DFT results

r²SCAN+rVV10 run on CoNiTe4 [P2/m] finished: density of states within about 0.4 eV of the Fermi energy = 0.406 states/eV per atom
HSE06 run on CaPdBr₅ [C2/c] finished: density of states within about 0.4 eV of the Fermi energy = 0.096 states/eV per atom
r2SCAN run on FeC2 [Pnnm], on the lattice of FeN2 (remark: doubtful: it relaxed to a cell whose proportions differ from the given one's by over 8%) finished: density of states within about 0.4 eV of the Fermi energy = 0.550 states/eV per atom, spin polarisation in the vicinity of the Fermi level = -33.72 %, highest Γ-point phonon frequency of the simulation cell = 1455 cm-1, maximum spin magnetic moment on a single atom = 1.909 μ_B
vdW-DF3-opt2 run on AlCo₆P₄ [P6̄m2] finished: density of states within about 0.4 eV of the Fermi energy = 0.602 states/eV per atom
MS2 run on TlInS [P3m1] (remark: doubtful) finished: density of states within about 0.4 eV of the Fermi energy = 0.227 states/eV per atom
PBEsol+D3(BJ) run on Si3Sb4 [Fd-3m] finished: density of states within about 0.4 eV of the Fermi energy = 0.575 states/eV per atom
HSEsol run on MnCo2In3 [P4/mmm] finished: density of states within about 0.4 eV of the Fermi energy = 0.402 states/eV per atom, spin polarisation in the vicinity of the Fermi level = -39.97 %, maximum spin magnetic moment on a single atom = 4.359 μ_B
HSE06 run on Pd₃NiZn₂ [P4/mmm] finished: density of states within about 0.4 eV of the Fermi energy = 0.233 states/eV per atom, spin polarisation in the vicinity of the Fermi level = -6.75 %, maximum spin magnetic moment on a single atom = 0.991 μ_B
AM05 run on TaIrRhZn [Imm2] finished: density of states within about 0.4 eV of the Fermi energy = 0.306 states/eV per atom
r²SCAN-L run on MgIn₃Ga₂O₈ [Imm2] finished: density of states within about 0.4 eV of the Fermi energy = 0.096 states/eV per atom, excess enthalpy over a mechanical mixture of F4̄3m MgGa₅O₈ and F4̄3m MgIn₅O₈ = 17.63 meV per atom
r²SCAN+rVV10 run on CaNiSi₂ [C2/m] finished: density of states within about 0.4 eV of the Fermi energy = 0.310 states/eV per atom
PBEsol run on Y₃Ag₂Al [P4/mmm] finished: density of states within about 0.4 eV of the Fermi energy = 0.755 states/eV per atom
HSE06 run on Zr₂Sb [I4/mmm] finished: density of states within about 0.4 eV of the Fermi energy = 0.528 states/eV per atom
PBEsol run on WAlO₄ [P2₁/c] finished: density of states within about 0.4 eV of the Fermi energy = 0.462 states/eV per atom
HSE06 run on BaPbW2O6 [Fm-3m] finished: density of states within about 0.4 eV of the Fermi energy = 0.294 states/eV per atom, shear modulus (VRH average) = 62.55 GPa, E_VRH = 171.2 GPa, highest Γ-point phonon frequency of the simulation cell = 625.7 cm-1, Voigt-Reuss-Hill Poisson ratio ν_VRH = 0.369, longitudinal acoustic velocity (polycrystalline average) = 5.372 km s⁻¹
LDA run on ordered SrPdAuSi₀.₅Ge₁.₅ [C2] finished: density of states within about 0.4 eV of the Fermi energy = 0.442 states/eV per atom, excess enthalpy over a mechanical mixture of I4̄m2 SrPdAuSi₂ and I4̄m2 SrPdAuGe₂ = -2.731 meV per atom
HSEsol run on LuWO4 [P2/c], at 15 GPa (remark: doubtful: the run may have ended in a false, metastable or unconverged electronic or spin state) finished: density of states within about 0.4 eV of the Fermi energy = 0.218 states/eV per atom
HSE06 run on ordered CoGa₀.₂₅Al₀.₇₅ [Pmmm] finished: density of states within about 0.4 eV of the Fermi energy = 0.265 states/eV per atom
r2SCAN run on HfIn₃N₄ [Pm3̄m] finished: density of states within about 0.4 eV of the Fermi energy = 0.254 states/eV per atom, highest Γ-point phonon frequency of the simulation cell = 479.1 cm-1, excess enthalpy over a mechanical mixture of Fm3̄m HfN and Fm3̄m InN = 151.9 meV per atom
PBEsol run on InTaTe₄ [P2/c] finished: density of states within about 0.4 eV of the Fermi energy = 0.498 states/eV per atom
r²SCAN+rVV10 run on In₆SbAs₅ [Cm] finished: density of states within about 0.4 eV of the Fermi energy = 0.060 states/eV per atom
LDA run on ordered VSe₀.₇₅S₁.₂₅ [Cm] finished: density of states within about 0.4 eV of the Fermi energy = 0.605 states/eV per atom, maximum spin magnetic moment on a single atom = 0.000 μ_B
r²SCAN+rVV10 run on Y2ScRh3Ni3In3 [Imm2], -0.5% biaxial strain in the (010) plane finished: density of states within about 0.4 eV of the Fermi energy = 0.619 states/eV per atom, strain energy = 0.541 meV per atom, average of the two in-plane principal stresses (tension taken as positive) = -1.085 GPa
LAK run on Sc₃Pt₂Al [Immm] finished: density of states within about 0.4 eV of the Fermi energy = 0.558 states/eV per atom